Calculated properties

gallium nitride, Sb_Ga, spin-polarized, total moment 0 μB at charge state +2 and 1 μB at charge state +1
functional: DFT-r2SCAN
remark: from an extrapolated curve; such values missed their lab check
reorganization energy in charge state +1, from the optimized geometry of charge state +2: 0.55 eV
S (q = +1, from the q = +2 geometry): 9.4

monoclinic HfO2 (space group P21/c), Sc on Hf's site, net spin 1 μB at charge 0 and 0 μB at charge -1
functional: DD-r2SCAN
remark: the same atoms are lower as another defect; from an extrapolated curve; such values missed their lab check
reorganization energy in charge state 0, from the optimized geometry of charge state -1: 1.11 eV
S (q = 0, from the q = -1 geometry): 32

corundum (alumina), Se_O, spin-polarized, total moment 0 μB at charge state +4 and 1 μB at charge state +3
functional: HISS
remark: it has rearranged away from the named sites; one charge is never the lowest (negative U); an unsure charge correction; such values missed their lab check
reorganization energy in charge state +4, from the optimized geometry of charge state +3: 2.32 eV
S (q = +4, from the q = +3 geometry): 46
effective vibrational quantum ħΩ at charge +4 along the generalized coordinate Q between charge states +4 and +3: 45 meV
reorganization energy in charge state +3, from the optimized geometry of charge state +4: 2.15 eV
S (q = +3, from the q = +4 geometry): 50
effective vibrational quantum ħΩ at charge +3 along the generalized coordinate Q between charge states +4 and +3: 38 meV

silicon, substitutional vanadium impurity, spin-polarized, total moment 1 μB at charge state 0 and 2 μB at charge state -1
functional: DFT-r2SCAN
remark: the spin is unsure; such values missed their lab check
reorganization energy in charge state 0, from the optimized geometry of charge state -1: 0.03 eV
S (q = 0, from the q = -1 geometry): 1.2
effective vibrational quantum ħΩ at charge 0 along the generalized coordinate Q between charge states 0 and -1: 26 meV
reorganization energy in charge state -1, from the optimized geometry of charge state 0: 0.03 eV
S (q = -1, from the q = 0 geometry): 1.2
effective vibrational quantum ħΩ at charge -1 along the generalized coordinate Q between charge states 0 and -1: 26 meV

alpha-quartz SiO2 (space group P3221), interstitial Fe, net spin 3 μB at charge -1 and 2 μB at charge -2, in a metastable form at charge -2
functional: DD-r2SCAN
remark: such values missed their lab check
reorganization energy in charge state -1, from the optimized geometry of charge state -2: 1.47 eV

beta-silicon nitride, Pd_Si, spin-polarized, total moment 2 μB at charge state 0 and 3 μB at charge state -1
functional: DFT-HSE06
remark: the spin is unsure; a lower electronic state was found; such values missed their lab check
reorganization energy in charge state 0, from the optimized geometry of charge state -1: 0.64 eV
S (q = 0, from the q = -1 geometry): 15
effective vibrational quantum ħΩ at charge 0 along the generalized coordinate Q between charge states 0 and -1: 31 meV
reorganization energy in charge state -1, from the optimized geometry of charge state 0: 0.80 eV
S (q = -1, from the q = 0 geometry): 19
effective vibrational quantum ħΩ at charge -1 along the generalized coordinate Q between charge states 0 and -1: 34 meV

4H-silicon carbide, Se_C, C_h site, net magnetic moment 0 μB when the charge is +2 and 1 μB when it is +1
functional: HISS
remark: such values missed their lab check
reorganization energy in charge state +2, from the optimized geometry of charge state +1: 0.77 eV
S (q = +2, from the q = +1 geometry): 14
effective vibrational quantum ħΩ at charge +2 along the generalized coordinate Q between charge states +2 and +1: 51 meV
effective vibrational quantum ħΩ at charge +1 along the generalized coordinate Q between charge states +2 and +1: 44 meV
PL FWHM (0 K, hole capture, initial charge +1): 0.51 eV

IGZO (space group P2/m), Ga_Zn-V_O complex, cation-ordered cell, O site with 3 In + 1 Zn neighbours and average bond length 2.12 Å, M = 0 μB at charge +3, M = 1 μB at charge +2
functional: DFT-HSE06
remark: one charge is never the lowest (negative U); the pair isn't bound at some charges; from an extrapolated curve; such values missed their lab check
reorganization energy in charge state +2, from the optimized geometry of charge state +3: 0.78 eV
S (q = +2, from the q = +3 geometry): 30